First-principles data

| crystal | theory | remark | Wad (unrelaxed) [J m-2] | interlayer spacing at the contact [Å] | work function Φ of the contact [eV] | vacuum-level shift ΔE_vac upon sheet adsorption [eV] |
|---|---|---|---|---|---|---|
| monolayer SnS2/Pb(111) | r²SCAN+rVV10 | - | 0.508 | 2.994 | 3.891 | 1.211 |
| monolayer PtS2/Ta2Se | r²SCAN+rVV10 | - | 0.359 | 3.176 | 3.802 | 0.957 |
| monolayer Bi2Te3/Nb(100) | r²SCAN+rVV10 | the sheet didn't stay whole | 4.235 | 1.781 | 3.620 | 1.081 |
| monolayer BiOBr on Td-MoTe2 | r²SCAN+rVV10 | - | 0.214 | 3.474 | 4.598 | 0.105 |
| monolayer BiOI/Hf(0001) | r²SCAN+rVV10 | - | 0.985 | 2.521 | 4.551 | -0.433 |
| monolayer WS2/TaN(110) | r²SCAN+rVV10 | - | 1.351 | 2.514 | 4.363 | -0.046 |
| monolayer GeS/W(100) | r²SCAN+rVV10 | the sheet didn't stay whole | 5.217 | 1.631 | 4.225 | 0.135 |
| monolayer WSi2N4 on Sn(100) | r²SCAN+rVV10 | - | 0.323 | 3.563 | 4.236 | -0.278 |